[DFT (PBEsol)] L21 NbRu2Al, Ga substituting for Al (GaAl), 1/8 substitution: substitutional energy = 0.53 eV
[HISS] orthorhombic HfSb3 [Cmcm]: mean atomic volume = 24.2 Å3/atom
[AM05] orthorhombic Cd2OS [Cmc21], (110) facet, 10.5 Å thick layer (remark: doubtful: it includes the strain energy of another functional's geometry): surface energy per unit area = 0.59 J m-2
[DFT (PBEsol)] Sc7As2Te2 [Imm2] (remark: doubtful: the average over energy may be far from the value at the Fermi level itself, and can even change the other way): average DOS within approximately ±0.4 eV of the Fermi level = 1.029 states/eV per atom